{"formula": "triclinic GeTe3Tl3", "sg": "P-1", "xc": "G₀W₀@r²SCAN (with r²SCAN's spin-orbit coupling added)", "calculated G₀W₀+SOC gap difference E_g(direct) − E_g(fundamental) [eV]": 0.04}
{"formula": "orthorhombic SSiTe", "sg": "Pbam", "case": "temperature: 300", "xc": "r²SCAN+rVV10", "c-axis lattice thermal conductivity at 300 K from the Boltzmann transport equation with r2SCAN [W m⁻¹ K⁻¹]": 5.85}
{"formula": "LaMnFeSi2", "sg": "I-4m2", "xc": "DFT-r2SCAN", "ΔE_f [eV atom⁻¹]": -0.55}
{"formula": "rhombohedral BiSSbTe2", "sg": "R3m", "xc": "rev-vdW-DF2", "mass per unit volume [g/cm3]": 6.65, "energy relative to competing phases [meV per atom]": 3}